* bare W(110), p-toluidine adsorbed, 1.13 nm² cell: RPBE//r2SCAN+rVV10 (remark: not checked against measurements) non-dissociative adsorption energy (negative if bound) -1.25 eV
* amorphous SiO2 with 4.1 OH groups per square nanometer, reaction O-SiH2(NHtBu)* + H2O → O-SiH2(OH)* + tBuNH2 (co-reactant's ligand exchange; following O-H* + SiH2(NHtBu)2 → O-SiH2(NHtBu)* + tBuNH2; the grafted Si is bonded to one O of the surface), in-plane supercell area 1.45 nm²: transition-state theory on r2SCAN+rVV10 (remark: this method missed its lab check on barriers; a higher saddle may lie on the way; one patch of a glass that a learned potential made) log10 of the gas-surface reaction rate in s⁻¹ per free site at a reactant gas pressure of 1 Torr and 300 °C 4.9, log10 of the gas-surface reaction rate in s⁻¹ per free site at a reactant gas pressure of 1 Torr and 400 °C 4.6, log₁₀ of the first-order rate constant for reaction from the adsorbed state, in s⁻¹, at 100 °C 10.7, log₁₀ of the first-order rate constant for reaction from the adsorbed state, in s⁻¹, at 200 °C 11.2, log₁₀ of the first-order rate constant for reaction from the adsorbed state, in s⁻¹, at 300 °C 11.5, log₁₀ of the first-order rate constant for reaction from the adsorbed state, in s⁻¹, at 400 °C 11.8
* Ti-terminated rock-salt TiN(111) / L12 Al3Sc(111) junction, ordered bottom → top, 4:1 lateral supercell, strained ≤1.8%, close-packed directions in parallel: r2SCAN + Landauer transport (remark: this method missed its lab check on sharp joins of pure metals; an idealized interface) specific resistance 3.35 fΩ m², mean probability of reflection for electrons arriving from the underlying TiN 83.7 %, mean electron reflection probability for incidence from the upper Al3Sc 60.7 %, Landauer conductance per unit cross-sectional area 0.2155 ×10¹⁵ S/m²
* GaAs(110), with one OH on each top Ga and one H on each top As, etch step *Ga + *AsH2 + HF(g) → *Ga-F + AsH3(g) (HF turning AsH2 into AsH3; once the site has reacted with 1 HF), 1.35 nm² cell: r2SCAN+rVV10 (remark: not checked against measurements; the surface is metastable, as it has a lower form) E_ads of the reactant prior to reaction (more negative = stronger binding) -0.94 eV
* cubic Ir (iridium) (No. 225), under [100] uniaxial compressive stress: PBEsol compressive load per unit instantaneous area at 0.8% axial shortening 4.02 GPa, compressive load per unit instantaneous area at 2% axial shortening 10.2 GPa, compressive load per unit instantaneous area at 4% axial shortening 21.0 GPa, compressive load per unit instantaneous area at 6% axial shortening 31.3 GPa, compressive load per unit instantaneous area at 8% axial shortening 40.9 GPa
* rearranged form of bare β-Si3N4(0001), after replacing 2 N by 3 O at 1.3 places per nm², reaction 2 N(surface) + 3/2 O2(g) → 3 O(surface) + N2(g), 1.50 nm² slab cell: HSE06//r2SCAN+rVV10 (remark: not checked against measurements; a rebuilt layer, which a real surface needn't reach; its edge-sharing tetrahedra may be unusually reactive) avg. reaction energy, zero to current coverage -10.61 eV
* decomposition of adsorbed Al(CH3CH(CH2)CH3)(Me-amd) to adsorbed Al(Me-amd) and adsorbed CH3CH(CH2)CH3 on the Al/Sc-terminated (111) surface of Al3Sc, Me-amd: N,N'-dimethylacetamidinate: optB88-vdW//rev-vdW-DF2 (remark: this method puts whole depositions too far uphill) ΔE_rxn (species adsorbed separately) 0.51 eV
* cubic BN (boron nitride) (No. 216), In replacing B, neutral, defect concentration 1 × 10²⁰ cm⁻³: r2SCAN + T-matrix and Boltzmann transport (remark: this method missed its lab check) mean phonon scattering rate at 3 THz due solely to defect-induced IFC changes 0.18 ns⁻¹, mean phonon scattering rate at 4 THz due solely to defect-induced IFC changes 0.61 ns⁻¹, mean phonon scattering rate at 6 THz due solely to defect-induced IFC changes 3.9 ns⁻¹, mean phonon scattering rate at 8 THz due solely to defect-induced IFC changes 19 ns⁻¹, mean phonon scattering rate at 12 THz due solely to defect-induced IFC changes 200 ns⁻¹, mean phonon scattering rate at 16 THz due solely to defect-induced IFC changes 140 ns⁻¹